(101) surface of α-cristobalite SiO2 with a single-silanol density of 4.9 nm⁻², C atom (in C12H15HfS; bonded to 3 C and Hf; one of 2 alike) of the adsorbed product of the step O-Hf(MeCp)2(OMe)* + H2S → O-Hf(MeCp)2(SH)* + MeOH (earlier: Hf(MeCp)2Me(OMe) binds at O-H and loses Me as CH4), adsorbed at an areal density of 0.61/nm² / r2SCAN on r2SCAN+rVV10 geometries (remark: the product may have lower forms) / Bader charge on C in the ground state -0.21 e / q_Bader(C) with the core hole (hole charge included) -1.25 e / Bader electrons gained by the adsorbate upon core-hole creation (overestimates the charge transfer) 0.09 / range of initial-state C 1s core-level shifts among like atoms (max − min) 0.22 eV
OH-terminated m-HfO2(-111) (terminal OH: 2.3 nm⁻², bridging OH: 2.3 nm⁻²), C atom (bonded to O and Co, and to O of the surface) of intact adsorbed CoCp(CO)2, adsorbed at an areal density of 0.76/nm² / r2SCAN on r2SCAN+rVV10 geometries (remark: a bond of the surface opens) / Bader charge on C in the ground state 1.31 e
pristine Ru(0001), C atom (in C6H18HfN3; bonded to 3 H and N; C-N 1.44 Å) of the adsorbed product of the step Hf(NMe2)4 → Hf(NMe2)3* + NMe2*, adsorbed at an areal density of 0.99/nm² / r2SCAN on r2SCAN+rVV10 geometries (remark: the product may have lower forms; the hole is probably overscreened in this small cell; a charge-transfer final state, so the main line may lie higher) / q_Bader(C) with the core hole (hole charge included) -0.76 e / Bader electrons gained by the adsorbate upon core-hole creation (overestimates the charge transfer) 0.65
amorphous Al2O3 with 7.2 OH groups/nm², C atom (bonded to H and 2 C) of intact adsorbed hexafluoroacetylacetone (enol), adsorbed at an areal density of 0.90/nm² / r2SCAN on r2SCAN+rVV10 geometries (remark: one small patch, and a learned potential made the glass; the surface is metastable, as it has a lower form) / Bader charge on C in the ground state 0.18 e
bare Si(100) slab with p(2×2) dimer buckling, C atom (in C4F6, which has no bond to the surface; bonded to F and 2 C; one of 2 alike) of reacted octafluorocyclobutane (split into C4F6 (with no bond to the surface) and 2 × F (on Si)), adsorbed at an areal density of 0.85/nm² / r2SCAN on r2SCAN+rVV10 geometries (remark: other products may be lower) / Bader charge on C in the ground state 0.70 e
bare Mo(110), C atom (bonded to 3 H and Si; one of 3 alike) of intact adsorbed SiMe3(NEt2), coverage 0.89 per nm² / r2SCAN on r2SCAN+rVV10 geometries / Bader charge on C in the ground state -0.72 e / q_Bader(C) with the core hole (hole charge included) -1.47 e / Bader electrons gained by the adsorbate upon core-hole creation (overestimates the charge transfer) 0.41 / range of initial-state C 1s core-level shifts among like atoms (max − min) 0.12 eV